Calculated properties

[r2SCAN+D3(BJ)] monoclinic LuInI6 (space group No. 5), sheet, 2-layer-thick film: CBM depth below vacuum = 4.59 eV
[PBEsol+D3(BJ)] orthorhombic CdHg2S2Se (space group No. 36), (010) facet, 3.6 Å thick: CBM depth below vacuum = 3.80 eV
[DFT (r2SCAN)] tetragonal SrScIn (space group No. 129), (100) facet, 12.3 Å thick: CBM depth below vacuum = 3.14 eV
[DFT (PBEsol)] monoclinic AgIBr2 (space group No. 12), (100) facet, 11.0 Å thick: CBM depth below vacuum = 5.10 eV
[DFT (LDA)] BiSb5Se6Te3 (space group Cm), sheet, 1 layer: CBM depth below vacuum = 4.89 eV
[PBEsol+D3] monoclinic LaPbO2Cl (space group No. 11), (010) facet, 8.2 Å thick: CBM depth below vacuum = 1.68 eV
[DFT (r2SCAN)] cubic Sr2RuH6 (space group No. 225), (110) facet, 10.6 Å thick: CBM depth below vacuum = 1.73 eV
[rVV10] orthorhombic CuGeO3, sheet, 1 ML (remark: not the ground state): CBM depth below vacuum = 6.10 eV
[HSEsol] trigonal GeSi5C2 (space group No. 156), (11-20) facet, 8.4 Å thick (remark: doubtful: this k-mesh is coarse for a metal): CBM depth below vacuum = 4.49 eV
[DFT (PBEsol)] tetragonal SrInP (space group No. 129), (100) facet, 4.3 Å thick: CBM depth below vacuum = 3.39 eV
[rSCAN] CsAlSe2 (space group C2/c), (001) surface, 11.1 Å film: CBM depth below vacuum = 2.37 eV
[hybrid DFT (HSE06)] monoclinic LaSeO3F (space group No. 11), (001) facet, 20.1 Å thick: CBM depth below vacuum = 0.89 eV